DFT results

1. Cu2Pd2TiHf2As4 [Pm, No. 6]: r2SCAN meta-GGA E_f -0.7 eV per atom